Simulation summary

Crystal & Space group & Method & E$_f$ [eV per atom] \\
\hline
MoOTe & P4/nmm & r2SCAN+rVV10 & -0.9 \\